First-principles data

Task: estimate the PBEsol result for a bismuth substitutional on lanthanum (Bi(La)) in KLaTi2O6 (space group Amm2, no. 38) (on 1 of 4 sublattice sites) (remark: doubtful: the cells may differ in a second way, such as a distortion that only some of them made, so their differences needn't come from the stated change).
Answer: calculated maximum gap around the Fermi energy 2.228 eV and calculated HOMO-LUMO energy gap ΔE_HL 2.228 eV

Task: estimate the revPBE result for the (010) surface of InGa2P3 (space group Imm2) (17.7 Å film).
Answer: calculated minimum direct band gap 1.529 eV

Task: estimate the r²SCAN result for the (100) surface plane of TiWO5 (space group Pmn2_1, no. 31) (3.8-Å-thick slab).
Answer: ionisation energy 7.20 eV

Task: estimate the r²SCAN+rVV10 result for ilmenite-type MnSnO3.
Answer: largest local magnetic moment (spin contribution) 4.141 μ_B

Q: What does SCAN give for the (010) surface of InAl2As3 (space group Imm2) (18.7 Å film) (remark: doubtful: it includes the strain energy of another functional's geometry)?
A: The surface energy is 0.85 J m⁻².

Q: What does MACE-MPA-0 (machine-learned potential) give for BaCaHf2O6 (space group I-42m, no. 121)?
A: The largest normal-mode wavenumber at the simulation cell's Brillouin-zone center is 771.1 cm^-1.

Q: What does LDA give for InGaAl2O6 (space group R3, no. 146)?
A: The V/N is 9.6 Å³/atom.

Task: estimate the r²SCAN result for the (100) surface of NbNiAl2 (space group I-4m2) (5.7 Å film).
Answer: density of states within about 0.2 eV of the Fermi energy 0.655 states/eV per atom

Task: estimate the PBE result for YSc3O6 (space group R3, no. 146).
Answer: unit cell dimension a 5.480 Å and cell length c 14.50 Å

Task: estimate the PBE result for Bi substituting for Si in Si2N2O (space group Cmc21) (1 in 12).
Answer: net spin magnetic moment per cell 0.999 μ_B and largest local magnetic moment (spin contribution) 0.238 μ_B

Task: estimate the PBE result for Cd3Pr (space group Fm-3m, no. 225) (remark: not the ground state).
Answer: density of states within about 0.4 eV of the Fermi energy 1.629 states/eV per atom, spin polarization P close to the Fermi level 76.99 %, Hill shear modulus 15.20 GPa, modulus of elasticity (Hill average) 41.11 GPa, elastic tensor component C11 56.13 GPa and elastic tensor component C12 41.34 GPa

Q: What does PBE give for the (11-20) surface plane of AuCuSn2 (space group P-3m1, no. 164) (4.3-Å-thick slab)?
A: The workfunction is 4.37 eV.

Task: estimate the r²SCAN result for the (010) surface of PdNiSi2 (space group P21/m) (6.7 Å film) (remark: doubtful: it includes the strain energy of another functional's geometry).
Answer: surface energy 1.74 J m⁻²

Q: What does PBE give for P substituting for S (next to 3 Cu and 1 Ga) in CuGaS2 (space group Cm) (under -1% of biaxial strain in the (10-10) plane, 1 in 16)?
A: The unit cell dimension a is 6.642 Å, the unit cell dimension b is 3.762 Å, the cell length c is 6.166 Å, the doped-site bond distance d_avg, averaged over the 4 nearest neighbours is 2.231 Å and the volume change per atom is -0.052 %.

Q: What does PBE give for the (001) surface of B33 ZrNi (space group Cmcm) (10.0 Å film)?
A: The workfunction is 3.88 eV.

Q: What does PBE+D3(BJ) give for a sheet of Sb2Te3 (space group R-3m) (2 layers)?
A: The ionisation energy is 4.64 eV.

Task: estimate the MACE-MPA-0 (machine-learned potential) result for GaScIn2O6 (space group R3, no. 146).
Answer: formation enthalpy -2.24 eV per atom

Task: estimate the r²SCAN result for CuAu-ordered AgInSe2 (space group P-4m2).
Answer: calculated bandgap energy 0.19 eV
When AgInSe2 (I-42d) is measured, the band gap is 1.18 eV.

Task: estimate the PBEsol result for P substituting for C in Ge2SiC (space group Pmm2) (25% P) (remark: doubtful: the cells may differ in a second way, such as a distortion that only some of them made, so their differences needn't come from the stated change).
Answer: density of states within about 0.4 eV of the Fermi energy 0.191 states/eV per atom

Task: estimate the AM05 result for a neutral Si-on-Ge antisite (site 2 of 2) in SnZrGe2Si2N8 (space group Pm) (28-atom cell).
Answer: calculated maximum gap around the Fermi energy 1.893 eV and calculated HOMO-LUMO energy gap ΔE_HL 1.893 eV

Q: What does MACE-MPA-0 (machine-learned potential) give for ZrSe2 (space group P2_1/c, no. 14)?
A: The V/N is 23.5 Å³/atom.

Q: What does PBEsol give for WO3 (space group Cmcm) (remark: doubtful)?
A: The calculated bandgap energy is 1.35 eV.
As measured, WO3 (P21/c) has a band gap of 2.8 eV (approximate).

Q: What does PBE give for the (100) surface plane of IrNiGeSi (space group Pmn2_1, no. 31) (5.3-Å-thick slab)?
A: The calculated bandgap energy is 0.00 eV.

Task: estimate the PBE0@PBE result for a neutral C vacancy (site 2 of 3) in SiC7 (space group P-42m) (under -1% of biaxial strain in the (001) plane, 32-atom cell).
Answer: calculated HOMO-LUMO energy gap ΔE_HL 2.316 eV